Computed values

Calculations on one H2O molecule in amorphous ZrO2 (at one cell's lowest site, centred 2.12 Å from the nearest atom of the undisturbed glass, closest contact H to O 1.31 Å) with rev-vdW-DF2 on r2SCAN+rVV10 geometries (remark: not checked against measurements; a learned potential made the glass; bonds of the glass change; for the intact gas, which may also react with the glass) yield a solution energy E_sol (gas-phase reference, negative = bound) of -0.80 eV.